With PBE0-D4//rev-vdW-DF2, we obtain for gaseous SnC2H6S in the saturated vapor over solid Sn3(Me)6S3 (molecular crystal, P43212, Z = 4 (primitive cell)) (remark: the same calculation in rev-vdW-DF2 missed its lab check on differences between like compounds; melting and decomposition are ignored; this method overstates metal-organics' vapor pressures, on average over tenfold) an amount fraction at the temperature at which the equilibrium vapour pressure is 1 Torr of 1.2e-16.